ordered CdSe0.75Te0.25 in P3m1 was studied in HSE06, where its computed minimum direct energy gap equals 0.966 eV. HfSiO4 in P-42_1m (pressurized to 2.5 GPa) was studied in WC, where its hole eff. mass (directional harmonic avg.) equals 2.140 m_0. Within GLLB-SC, Sc2InGaO6 in R3 (ε_biax = -1.5% in the (0001) plane) is found to have a computed band gap of 6.6 eV. Within HSE06@PBE, BaSrZrSnO6 in F-43m (ε_biax = -1.2% in the (001) plane) is found to have a computed minimum direct energy gap of 6.311 eV. Within PET-OMAD-S (machine-learned potential), YSc2In2N5 in I4mm is found to have a cell volume per atom of 12 Å³/atom. Within PBEsol, an ultrathin sheet of ordered Mg0.5Hg0.5Cl2 is found to have an EA of 4.7 eV. In experiments on LaAl2 (Fd-3m), the bulk modulus is 69 GPa. Within CHGNet 0.3.0 (machine-learned potential), MgCu2-type LaAl2 is found to have a bulk modulus B of 63 GPa. ordered InSe0.25S0.75 in Pm was studied in PET-OMat-S (machine-learned potential) (remark: doubtful: it relaxed to a cell whose proportions differ from the given one's by over 8%), where its cell volume per atom equals 27 Å³/atom. CoCu in Pmm2 (-0.75% biaxial strain in the (001) plane) was studied in PBEsol, where its magnetic moment equals 0.8 μ_B/atom. FeNbAs2Cl2 in P-6m2 ((0001)-plane biaxial strain: +2%, cell clamped out of plane) was studied in PBE+D3(BJ), where its average nearest-neighbor distance ⟨dNN⟩ equals 2.472 Å, its shortest As nearest-neighbour distance equals 2.409 Å and its longest As–neighbour distance in the first coordination sphere equals 2.409 Å. ZrNb5C6 in R32 (pressurized to 3 GPa) was studied in LDA (remark: doubtful: the average over energy may be far from the value at the Fermi level itself, and can even change the other way), where its density of states within about 0.4 eV of the Fermi energy equals 0.735 states/eV per atom. Be4La2YScO10 in P1 (-3% uniaxial strain along [001]) was studied in revPBE, where its computed band gap equals 4.3 eV.